SiGe(001)/Nb3Au2 interface by DFT (r2SCAN) → interface energy 0.34 J/m2
Ta5Si3 on ZnS(001) by DFT (r2SCAN) → interface energy 1.57 J/m2